Ta2WMoC4 in Amm2, neutral carbon vacancy (VC) (next to 2 Mo, 3 Ta and 1 W), supercell of 24 atoms by DFT-PBEsol → density of states N(E) averaged over approximately EF ± 0.4 eV 0.473 states/eV per atom
beta-titanium trichloride, neutral interstitial chlorine (Cl_i), supercell of 24 atoms by DFT (LDA) (remark: doubtful) → density of states N(E) averaged over approximately EF ± 0.4 eV 0.348 states/eV per atom, cell spin magnetic moment 0.000 μ_B
WMo3C4 in P-6m2 by DFT-PBE → density of states N(E) averaged over approximately EF ± 0.4 eV 0.202 states/eV per atom
Ta2AsP in Imm2, neutral phosphorus vacancy (VP), supercell of 36 atoms by DFT (r2SCAN) → density of states N(E) averaged over approximately EF ± 0.4 eV 0.263 states/eV per atom
Fe3Co2Ni in P4/mmm, neutral Co-on-Ni antisite, 24-atom cell by DFT (r2SCAN) → density of states N(E) averaged over approximately EF ± 0.4 eV 0.689 states/eV per atom, spin polarization near EF -61.43 %, cell spin magnetic moment 53.8 μ_B, highest spin moment of any atom 2.989 μ_B
Hf2TiNiSi8 in Pm, neutral Hf interstitial, 24-atom cell by LAK → density of states N(E) averaged over approximately EF ± 0.4 eV 0.339 states/eV per atom
La3TeS2 in I4/mmm by WC → density of states N(E) averaged over approximately EF ± 0.4 eV 0.541 states/eV per atom
Nb4TaC4N in Amm2 by DFT-PBE → density of states N(E) averaged over approximately EF ± 0.4 eV 0.686 states/eV per atom, ΔH_mix relative to Nb4TaN5 (Amm2) and Nb4TaC5 (Amm2) -12.10 meV/atom
orthorhombic palladium monosilicide, neutral silicon vacancy (VSi), supercell of 32 atoms by DFT-PBE → density of states N(E) averaged over approximately EF ± 0.4 eV 0.260 states/eV per atom
TaWN2 in Pmm2 by PW91 → density of states N(E) averaged over approximately EF ± 0.4 eV 0.378 states/eV per atom
HfSTe in P3m1, neutral S vacancy, 27-atom cell by PBE+D3(BJ) (remark: doubtful) → density of states N(E) averaged over approximately EF ± 0.4 eV 0.362 states/eV per atom
ThRu2Ge2 in I4/mmm, neutral ruthenium-on-thorium antisite defect (RuTh), supercell of 25 atoms by DFT-PBEsol → density of states N(E) averaged over approximately EF ± 0.4 eV 0.537 states/eV per atom
Ga4AsBi3 in Amm2, sulfur at the arsenic position (SAs), substituted fraction x = 1/4 by DFT (r2SCAN) → density of states N(E) averaged over approximately EF ± 0.4 eV 0.145 states/eV per atom
AuSb2GaTe5 in P3m1, neutral gallium vacancy (VGa), supercell of 36 atoms by DFT-PBE → density of states N(E) averaged over approximately EF ± 0.4 eV 0.475 states/eV per atom
MnCoGe2 in P6/mmm by DFT (r2SCAN) → density of states N(E) averaged over approximately EF ± 0.4 eV 0.469 states/eV per atom, spin polarization near EF -9.93 %, highest spin moment of any atom 2.159 μ_B
MnP-type palladium monogermanide, (010) surface, film 5.3 angstroms in thickness by DFT-PBEsol → density of states N(E) averaged over approximately EF ± 0.4 eV 0.438 states/eV per atom
Sn2Ge5Si in R3m, neutral silicon vacancy (VSi), supercell of 32 atoms by DFT-PBEsol → density of states N(E) averaged over approximately EF ± 0.4 eV 0.202 states/eV per atom
Ta3CN2 in Amm2 by DFT (r2SCAN) (remark: doubtful: the average over energy may be far from the value at the Fermi level itself, and can even change the other way) → density of states N(E) averaged over approximately EF ± 0.4 eV 0.221 states/eV per atom
SnSi7Ge3C5 in Cm by DFT (LDA) → density of states N(E) averaged over approximately EF ± 0.4 eV 0.141 states/eV per atom, Hill shear modulus 79.63 GPa, isotropic Young's modulus in the Voigt–Reuss–Hill (VRH) scheme 199.0 GPa, max. Γ phonon freq. (computed cell) 726.9 cm⁻¹, VRH Poisson's ratio 0.249, aggregate compressional wave velocity VP 7.367 km/s
Pt3Li3ZnSn in Pmm2 by DFT (LDA) → density of states N(E) averaged over approximately EF ± 0.4 eV 0.403 states/eV per atom
LiMgZnMn3O8 in R3m by WC → density of states N(E) averaged over approximately EF ± 0.4 eV 0.233 states/eV per atom, spin polarization near EF -81.89 %, highest spin moment of any atom 2.192 μ_B
AgCu5Sn2 in Amm2, Li substituting for Cu (site 1 of 3), 1 in 20 by DFT-PBEsol → density of states N(E) averaged over approximately EF ± 0.4 eV 0.260 states/eV per atom
HfSn3Se8 in P2/m by DFT-PBE → density of states N(E) averaged over approximately EF ± 0.4 eV 0.148 states/eV per atom
Zr2Pt3S2Se8 in P-3m1, P substituting for S, 1 in 6 by PBE+D3(BJ) → density of states N(E) averaged over approximately EF ± 0.4 eV 0.194 states/eV per atom
In4N2PSb in P1, neutral P vacancy, 32-atom cell by DFT-PBEsol → density of states N(E) averaged over approximately EF ± 0.4 eV 0.167 states/eV per atom
PtSSe, As substituting for S in a sheet, 12.5% As by optB88-vdW → density of states N(E) averaged over approximately EF ± 0.4 eV 0.321 states/eV per atom
orthorhombic platinum silicide in Pnma, (010) surface, film 7.2 angstroms in thickness by DFT (r2SCAN) → density of states N(E) averaged over approximately EF ± 0.4 eV 0.372 states/eV per atom
IrCoCu2Al4 in P4mm, germanium at the aluminum position (GeAl) (next to 4 Cu and 4 Ir), dopant: Ge, 25% by DFT (r2SCAN) → density of states N(E) averaged over approximately EF ± 0.4 eV 0.335 states/eV per atom, spin polarization near EF 5.40 %, cell spin magnetic moment 0.570 μ_B, highest spin moment of any atom 0.795 μ_B
ZrTa4C5 in I4/m by DFT-PBEsol → density of states N(E) averaged over approximately EF ± 0.4 eV 0.299 states/eV per atom
Hf3Nb2Al3 in P63/mcm by DFT-PBEsol → density of states N(E) averaged over approximately EF ± 0.4 eV 0.716 states/eV per atom
NbWS3Se in P3m1, neutral W-on-Se antisite, 24-atom cell by rev-vdW-DF2 → density of states N(E) averaged over approximately EF ± 0.4 eV 0.467 states/eV per atom
Hf2Ti2NbC4N in Imm2 by DFT-PBEsol → density of states N(E) averaged over approximately EF ± 0.4 eV 0.255 states/eV per atom, ΔH_mix relative to Hf2Ti2NbN5 (Imm2) and Hf2Ti2NbC5 (Imm2) -35.78 meV/atom